Calculated properties

When Mg2SbAs3 (space group C2) is calculated with SevenNet-0 (machine-learned potential), the bulk modulus is 32 GPa. When Ga3Al4P7 (space group I-4m2) is calculated with PET-MAD-S 1.6+D3(BJ) (machine-learned potential), the formation energy is -0.63 eV per atom.